First-principles data

formula, symmetry, method, superconducting T_c for a Coulomb pseudopotential of 0.10 [K], superconducting T_c for a Coulomb pseudopotential of 0.16 [K]
LaNi2B2C, I4/mmm, r²SCAN, 0.22, 0.00
yttrium gallium selenide Y5GaSe4, I4/m, r²SCAN, 0.00, 0.00
gamma-TiCu, P4/nmm, r²SCAN, 0.12, 0.00
B2 YbZn, Pm-3m, r²SCAN, 0.00, 0.00
TaV4W, F-43m, r²SCAN, 0.00, 0.00
intermetallic ZrHg3, Pm-3m, r²SCAN, 2.3, 1.1
intermetallic ScNi2Ga, Fm-3m, r²SCAN, 0.98, 0.21
intermetallic Mg2Pt, I4/mcm, r²SCAN, 0.00, 0.00
lanthanum nickel silicide La12Ni6Si, Im-3, r²SCAN, 7.6, 5.8
NiRu3Al4, Pmmm, r²SCAN, 0.00, 0.00
LaRh2Zn4, P42/mnm, r²SCAN, 0.34, 0.00
calcium platinum phosphide Ca2Pt4P3, I-4m2, PBEsol with spin–orbit coupling, 13, 11
intermetallic Sc3Mg3PdPt2, P-62m, PBEsol with spin–orbit coupling, 3.5, 1.8
D019 WIr3, P63/mmc, PBEsol with spin–orbit coupling, 0.48, 0.00
lutetium nickel silicide LuNiSi2, Cmcm, r²SCAN, 0.65, 0.00
TiTaC2, R-3m, r²SCAN, 5.1, 1.7
lanthanum iridium boride LaIr3B2, P6/mmm, r²SCAN, 5.0, 3.2
intermetallic Mg2Pd2Ga3, C2/m, r²SCAN, 0.58, 0.00
intermetallic Y3Ir2AuIn3, P-62m, PBEsol with spin–orbit coupling, 1.7, 0.53
yttrium gallium silicide Y3GaSi3, Imm2, r²SCAN, 0.00, 0.00
tetragonal pentatantalum trisilicide, -, PBEsol with spin–orbit coupling, 0.23, 0.00
intermetallic MgTa3Ru4, I4/mmm, r²SCAN, 1.3, 0.24
Pd6ScO8, Fm-3m, r²SCAN, 0.00, 0.00
As2 La3 Te1, P-3m1, PBEsol with spin–orbit coupling, 0.00, 0.00
intermetallic Ba4RhAgZn2, P-6m2, r²SCAN, 0.00, 0.00
ZrNb3C4, R-3m, r²SCAN, 17, 11
Ti4AlCN2, P63/mmc, r²SCAN, 3.2, 0.69
zirconium phosphide Zr3P, P42/n, PBEsol, 1.8, 0.44
bcc molybdenum, -, r²SCAN, 1.5, 0.26
HfRh3Zn2, P-3m1, r²SCAN, 0.00, 0.00
LaCuGa3, I4mm, r²SCAN, 0.60, 0.00
intermetallic Sr4Rh, Cmce, r²SCAN, 0.00, 0.00